First-principles data

With PBE, we obtain for SrCu2O3 (Cmmm) (-3% biaxial strain in the (001) plane, other dimensions held) a mean distance to the nearest neighbour of 1.987 Å, a shortest distance from Cu to its first shell of neighbours of 1.858 Å and a longest distance from Cu to its first shell of neighbours of 1.931 Å.
With PBEsol, we obtain for ZnPtP₂ (R3m) a density of states within about 0.2 eV of the Fermi level of 0.443 states/eV per atom and a mean Fermi velocity of 6.573 10⁵ m/s.